compound & symmetry & system & method & result \\
\hline
tetragonal VNi & P4/mmm, No. 123 & - & LDA & electronic density of states near the Fermi level (within about 0.2 eV) 0.896 states/eV per atom; mean magnitude of the group velocity on the Fermi surface 3.793 10⁵ m/s \\
Zr2MoSi2 & P4/mbm & +5.4% shear strain between [110] and [001] & TPSS & electronic density of states near the Fermi level (within about 0.2 eV) 0.367 states/eV per atom \\